Relaxed structures from a DFT study of Ga on As's site next to a vacancy of As in GaAs (F-43m)

They can include metastable forms and reference structures, such as a clean host or a free molecule. Learned potentials proposed many of the starting structures, and made any amorphous part.

A periodic cell (As106Ga109, charge -1), relaxed in HSE06:
215
Lattice="0 0 -17.0037 17.0042 0 0 0 -17.0043 0" pbc="T T T"
Ga 5.644 -16.995 -16.995
Ga 11.341 -16.967 -16.975
Ga 2.793 -14.22 -16.989
Ga 8.502 -14.169 -17
Ga 5.652 -11.351 -16.995
Ga 16.996 -11.352 -16.994
Ga 16.987 -5.695 -16.987
Ga 16.642 -0.203 -16.646
As 1.316 -15.611 -15.577
As 7.086 -15.586 -15.586
As 12.809 -15.598 -15.586
As 4.227 -12.773 -15.581
As 9.933 -12.764 -15.585
As 15.584 -12.769 -15.585
As 1.421 -9.926 -15.587
As 7.084 -9.93 -15.582
As 12.747 -9.927 -15.584
As 4.264 -7.094 -15.586
As 9.912 -7.089 -15.582
As 15.589 -7.126 -15.587
As 1.482 -4.308 -15.614
As 12.741 -4.265 -15.56
As 7.083 -4.244 -15.585
As 4.266 -1.434 -15.57
As 9.923 -1.411 -15.593
Ga 14.606 -0.072 -14.612
Ga 2.838 -16.971 -14.229
Ga 8.508 -16.997 -14.172
Ga 5.667 -14.172 -14.168
Ga 11.371 -14.19 -14.181
Ga 2.85 -11.327 -14.162
Ga 8.511 -11.348 -14.172
Ga 14.181 -11.347 -14.18
Ga 0.011 -8.526 -14.156
Ga 5.684 -8.499 -14.164
Ga 11.339 -8.505 -14.171
Ga 14.189 -5.707 -14.188
Ga 8.514 -5.643 -14.173
Ga 5.683 -2.811 -14.158
Ga 11.373 -2.77 -14.151
Ga 0.039 -14.139 -14.127
Ga 2.852 -5.711 -14.137
Ga 0.28 -3.097 -13.938
As 12.947 -1.327 -12.95
As 4.244 -15.587 -12.754
As 9.943 -15.591 -12.765
As 15.586 -15.598 -12.814
As 7.093 -12.76 -12.751
As 12.76 -12.753 -12.759
As 9.921 -9.92 -12.753
As 7.1 -7.07 -12.753
As 12.753 -7.082 -12.752
As 4.262 -4.251 -12.751
As 9.945 -4.223 -12.764
As 1.436 -12.715 -12.724
As 4.268 -9.913 -12.743
As 15.585 -9.927 -12.747
As 1.424 -7.113 -12.73
As 15.56 -4.272 -12.733
As 1.445 -1.371 -12.735
As 7.104 -1.411 -12.74
Ga 14.182 -14.192 -11.371
Ga 14.148 -2.769 -11.373
Ga 11.444 -0.013 -11.442
Ga 5.669 -17 -11.341
Ga 16.972 -16.968 -11.342
Ga 2.84 -14.164 -11.33
Ga 8.516 -14.182 -11.34
Ga 0.003 -11.328 -11.316
Ga 5.678 -11.343 -11.33
Ga 11.341 -11.342 -11.341
Ga 2.847 -8.514 -11.312
Ga 8.507 -8.498 -11.337
Ga 14.172 -8.506 -11.338
Ga 0.019 -5.693 -11.31
Ga 5.678 -5.662 -11.328
Ga 11.34 -5.652 -11.341
Ga 2.856 -2.842 -11.318
Ga 8.524 -2.821 -11.333
As 9.973 -1.393 -9.975
As 1.419 -15.586 -9.921
As 7.089 -15.588 -9.92
As 12.767 -15.592 -9.942
As 4.258 -12.755 -9.908
As 9.922 -12.755 -9.922
As 15.587 -12.767 -9.933
As 1.421 -9.918 -9.902
As 7.09 -9.916 -9.917
As 12.754 -9.921 -9.921
As 4.259 -7.078 -9.909
As 9.924 -7.076 -9.925
As 15.582 -7.093 -9.909
As 1.419 -4.248 -9.909
As 7.096 -4.238 -9.919
As 12.763 -4.225 -9.946
As 4.257 -1.408 -9.909
As 15.591 -1.412 -9.924
Ga 14.174 -16.998 -8.505
Ga 5.668 -14.181 -8.49
Ga 11.341 -14.182 -8.515
Ga 17.002 -14.172 -8.5
Ga 2.835 -11.34 -8.492
Ga 8.503 -11.34 -8.502
Ga 14.173 -11.349 -8.51
Ga 0.003 -8.508 -8.488
Ga 5.67 -8.503 -8.495
Ga 11.337 -8.499 -8.506
Ga 2.841 -5.664 -8.485
Ga 8.502 -5.665 -8.503
Ga 14.172 -5.645 -8.514
Ga 0.001 -2.822 -8.491
Ga 5.673 -2.832 -8.491
Ga 11.332 -2.822 -8.525
Ga 2.825 0.001 -8.488
Ga 8.524 -0.005 -8.524
As 4.243 -15.589 -7.07
As 9.919 -15.588 -7.09
As 15.588 -15.589 -7.083
As 1.413 -12.751 -7.085
As 7.082 -12.753 -7.082
As 12.752 -12.761 -7.092
As 4.251 -9.918 -7.079
As 9.918 -9.916 -7.089
As 15.585 -9.932 -7.083
As 1.415 -7.088 -7.082
As 7.083 -7.079 -7.083
As 12.753 -7.071 -7.099
As 4.246 -4.234 -7.069
As 9.918 -4.239 -7.097
As 15.583 -4.245 -7.086
As 1.414 -1.413 -7.069
As 7.081 -1.401 -7.083
As 12.738 -1.411 -7.105
Ga 11.34 -17 -5.67
Ga 2.81 -14.175 -5.655
Ga 8.49 -14.181 -5.667
Ga 14.171 -14.173 -5.665
Ga 16.997 -11.354 -5.651
Ga 5.66 -11.342 -5.66
Ga 11.331 -11.344 -5.677
Ga 2.833 -8.503 -5.659
Ga 8.495 -8.503 -5.67
Ga 14.164 -8.501 -5.683
Ga 0.007 -5.66 -5.667
Ga 5.662 -5.664 -5.662
Ga 11.328 -5.662 -5.678
Ga 8.491 -2.832 -5.674
Ga 14.157 -2.812 -5.685
Ga 16.997 -16.999 -5.64
Ga 2.832 -2.821 -5.624
Ga 5.624 -0.021 -5.624
As 9.908 -12.755 -4.259
As 7.079 -9.918 -4.251
As 12.745 -9.915 -4.267
As 9.91 -7.079 -4.258
As 15.586 -7.093 -4.263
As 12.749 -4.251 -4.263
As 9.907 -1.408 -4.258
As 15.568 -1.439 -4.266
As 1.42 -15.587 -4.235
As 7.069 -15.588 -4.245
As 12.753 -15.588 -4.245
As 4.245 -12.759 -4.246
As 15.585 -12.775 -4.226
As 1.414 -9.925 -4.245
As 4.242 -7.078 -4.242
As 1.386 -4.244 -4.247
As 7.07 -4.235 -4.247
As 4.166 -1.368 -4.168
Ga 11.317 -2.841 -2.857
Ga 14.227 -16.974 -2.839
Ga 5.657 -14.171 -2.811
Ga 11.332 -14.164 -2.84
Ga 16.992 -14.222 -2.793
Ga 2.824 -11.352 -2.823
Ga 8.493 -11.339 -2.835
Ga 14.165 -11.331 -2.849
Ga -0.001 -8.501 -2.83
Ga 5.66 -8.502 -2.832
Ga 11.313 -8.516 -2.848
Ga 8.486 -5.664 -2.841
Ga 14.132 -5.71 -2.85
Ga 2.831 -5.633 -2.833
Ga 0.048 -2.754 -2.786
Ga 5.625 -2.821 -2.834
Ga 8.488 0.002 -2.826
Ga 2.638 -0.031 -2.628
As 15.607 -4.307 -1.475
As 4.239 -15.58 -1.416
As 9.919 -15.584 -1.42
As 1.406 -12.767 -1.406
As 7.085 -12.748 -1.412
As 12.727 -12.717 -1.436
As 4.245 -9.924 -1.413
As 9.903 -9.919 -1.42
As 15.587 -9.926 -1.421
As 1.419 -7.077 -1.419
As 7.082 -7.086 -1.416
As 12.729 -7.113 -1.422
As 4.243 -4.242 -1.39
As 9.909 -4.246 -1.419
As 7.067 -1.412 -1.415
As 12.734 -1.371 -1.446
As 15.578 -15.615 -1.321
Ga 1.182 -1.387 -1.193
Ga 13.959 -3.069 -0.259
Ga 2.787 -2.744 -0.056
Ga 14.129 -14.144 -0.04
Ga 11.319 -11.329 -0.003
Ga 2.83 -8.501 0.001
Ga 8.49 -8.506 -0.005
Ga 14.158 -8.526 -0.009
Ga 5.665 -5.658 -0.009
Ga 11.315 -5.687 -0.019
Ga 8.49 -2.821 -0.002

A periodic cell (As106Ga109, charge -2, net moment 1 μB), relaxed in HSE06:
215
Lattice="0 0 -17.0037 17.0042 0 0 0 -17.0043 0" pbc="T T T"
Ga 2.842 -14.157 -16.973
Ga 8.502 -14.16 -17.002
Ga 14.186 -14.14 -16.995
Ga 11.313 -11.323 -16.997
Ga 14.19 -8.507 -16.997
Ga 5.662 -5.656 -16.995
Ga 11.327 -5.689 -17.001
Ga 0.134 -11.303 -16.869
Ga 5.668 -11.305 -16.918
Ga 2.834 -8.521 -16.913
Ga 8.372 -8.521 -16.879
As 1.42 -15.592 -15.582
As 7.114 -15.635 -15.614
As 12.75 -15.555 -15.584
As 9.884 -12.72 -15.575
As 15.614 -12.733 -15.564
As 12.74 -9.91 -15.592
As 9.891 -7.089 -15.576
As 15.619 -7.108 -15.58
As 4.237 -7.03 -15.573
As 12.759 -4.272 -15.588
As 1.384 -4.193 -15.627
As 7.084 -4.234 -15.591
As 4.25 -1.416 -15.592
As 9.94 -1.426 -15.593
As 15.569 -1.398 -15.591
As 4.272 -12.771 -15.538
As 6.859 -9.819 -15.367
As 1.648 -10.004 -15.346
Ga 14.166 -16.977 -14.166
Ga 0.032 -14.152 -14.154
Ga 5.709 -14.228 -14.203
Ga 11.319 -14.139 -14.168
Ga 8.415 -11.306 -14.171
Ga 14.167 -11.315 -14.174
Ga 0.094 -8.5 -14.165
Ga 11.311 -8.509 -14.161
Ga 8.477 -5.665 -14.166
Ga 14.187 -5.691 -14.17
Ga 2.787 -5.601 -14.22
Ga 5.661 -2.831 -14.163
Ga 11.349 -2.846 -14.169
Ga 16.984 -2.815 -14.174
Ga 2.839 -0.002 -14.16
Ga 8.521 -0.017 -14.171
Ga 3.295 -11.413 -13.676
Ga 5.207 -8.413 -13.748
As 9.923 -15.585 -12.757
As 7.065 -12.793 -12.77
As 12.752 -12.734 -12.752
As 9.878 -9.916 -12.754
As 15.587 -9.889 -12.787
As 12.74 -7.089 -12.76
As 1.476 -7.046 -12.772
As 15.592 -4.257 -12.757
As 4.248 -4.246 -12.755
As 9.912 -4.249 -12.753
As 1.409 -1.417 -12.75
As 7.09 -1.416 -12.753
As 12.759 -1.413 -12.753
As 4.248 -15.59 -12.747
As 15.597 -15.57 -12.742
As 1.451 -12.765 -12.693
As 7.045 -7.051 -12.747
Ga 3.252 -8.587 -11.854
Ga 5.25 -11.459 -11.712
Ga 0.013 -11.264 -11.355
Ga 11.348 -16.991 -11.338
Ga 2.806 -14.224 -11.268
Ga 8.49 -14.176 -11.34
Ga 14.184 -14.139 -11.33
Ga 11.317 -11.319 -11.344
Ga 8.407 -8.525 -11.344
Ga 14.177 -8.49 -11.346
Ga 0.021 -5.685 -11.347
Ga 11.308 -5.691 -11.339
Ga 5.691 -5.63 -11.295
Ga 14.161 -2.855 -11.339
Ga 2.835 -2.837 -11.337
Ga 8.514 -2.82 -11.332
Ga 5.664 -0.004 -11.335
Ga 16.987 -0.017 -11.326
Ga 1.77 -9.839 -10.211
As 6.857 -10.004 -10.134
As 4.232 -7.103 -10.001
As 1.385 -15.635 -9.881
As 7.105 -15.617 -9.918
As 12.756 -15.564 -9.917
As 4.253 -12.823 -9.901
As 9.896 -12.743 -9.933
As 15.613 -12.715 -9.924
As 12.752 -9.915 -9.927
As 9.876 -7.116 -9.934
As 15.592 -7.08 -9.928
As 12.734 -4.269 -9.924
As 1.415 -4.25 -9.92
As 7.105 -4.212 -9.893
As 4.248 -1.419 -9.91
As 9.938 -1.41 -9.915
As 15.567 -1.433 -9.913
Ga 0.133 -8.595 -8.724
Ga 2.842 -11.278 -8.59
Ga 8.371 -11.317 -8.624
Ga 5.637 -8.527 -8.584
Ga 14.17 -16.993 -8.5
Ga 5.689 -14.198 -8.515
Ga 0.014 -14.141 -8.491
Ga 11.325 -14.147 -8.503
Ga 14.185 -11.319 -8.499
Ga 11.314 -8.511 -8.514
Ga 2.833 -5.709 -8.539
Ga 8.498 -5.678 -8.501
Ga 14.168 -5.683 -8.516
Ga 5.666 -2.825 -8.482
Ga 11.34 -2.841 -8.503
Ga 17.002 -2.845 -8.498
Ga 2.832 -0.017 -8.477
Ga 8.515 -0.01 -8.494
As 15.648 -9.887 -7.152
As 4.251 -15.586 -7.079
As 9.921 -15.579 -7.08
As 15.588 -15.571 -7.084
As 1.455 -12.723 -7.11
As 7.075 -12.75 -7.099
As 12.751 -12.737 -7.086
As 4.281 -9.938 -7.09
As 9.854 -9.939 -7.147
As 1.41 -7.127 -7.135
As 7.066 -7.118 -7.126
As 12.748 -7.101 -7.093
As 4.244 -4.274 -7.1
As 9.921 -4.259 -7.084
As 15.585 -4.27 -7.085
As 1.41 -1.432 -7.065
As 7.087 -1.409 -7.066
As 12.755 -1.417 -7.085
Ga 0.002 -16.99 -5.662
Ga 5.666 -16.991 -5.656
Ga 11.339 -17.002 -5.668
Ga 14.17 -14.154 -5.663
Ga 2.831 -14.146 -5.677
Ga 8.501 -14.148 -5.673
Ga 0.014 -11.327 -5.703
Ga 5.679 -11.321 -5.662
Ga 11.308 -11.322 -5.689
Ga 2.846 -8.517 -5.703
Ga 8.487 -8.511 -5.689
Ga 14.195 -8.521 -5.697
Ga 0.015 -5.707 -5.692
Ga 5.662 -5.699 -5.689
Ga 11.339 -5.681 -5.669
Ga 2.834 -2.86 -5.663
Ga 8.501 -2.846 -5.664
Ga 14.176 -2.839 -5.672
As 15.597 -12.732 -4.256
As 1.424 -9.919 -4.257
As 4.246 -7.1 -4.254
As 9.913 -7.1 -4.259
As 15.593 -7.103 -4.252
As 7.081 -4.278 -4.262
As 12.753 -4.255 -4.254
As 4.249 -1.419 -4.253
As 9.919 -1.417 -4.252
As 15.588 -1.414 -4.253
As 1.42 -15.565 -4.247
As 7.083 -15.562 -4.242
As 12.755 -15.581 -4.25
As 4.255 -12.741 -4.246
As 9.914 -12.736 -4.24
As 7.093 -9.917 -4.233
As 12.75 -9.918 -4.248
As 1.416 -4.28 -4.248
Ga 2.835 -16.987 -2.839
Ga 8.503 -16.993 -2.839
Ga 14.174 -16.998 -2.832
Ga 11.343 -14.156 -2.834
Ga 0.007 -14.141 -2.823
Ga 5.667 -14.142 -2.812
Ga 2.846 -11.32 -2.82
Ga 8.498 -11.324 -2.804
Ga 14.198 -11.321 -2.809
Ga 0.013 -8.513 -2.82
Ga 5.654 -8.512 -2.817
Ga 11.31 -8.512 -2.81
Ga 2.835 -5.695 -2.818
Ga 8.496 -5.692 -2.829
Ga 14.17 -5.68 -2.843
Ga 0.001 -2.842 -2.843
Ga 5.666 -2.849 -2.849
Ga 11.336 -2.837 -2.834
As 4.255 -15.579 -1.407
As 9.923 -15.576 -1.419
As 15.587 -15.569 -1.417
As 1.435 -12.736 -1.39
As 7.073 -12.722 -1.378
As 12.752 -12.733 -1.408
As 4.248 -9.915 -1.377
As 9.858 -9.893 -1.352
As 15.652 -9.938 -1.353
As 1.427 -7.114 -1.384
As 7.069 -7.09 -1.398
As 12.757 -7.098 -1.415
As 9.92 -4.262 -1.422
As 15.582 -4.254 -1.425
As 4.246 -4.247 -1.422
As 1.411 -1.4 -1.435
As 7.09 -1.429 -1.438
As 12.753 -1.413 -1.418
Ga 11.345 -16.99 0.001
Ga 16.999 -16.995 -0.003
Ga 17.001 -5.672 -0.006
Ga 2.829 -2.811 -0.023
Ga 8.508 -2.834 -0.006
Ga 14.166 -2.839 0
Ga 5.672 -0.018 -0.016
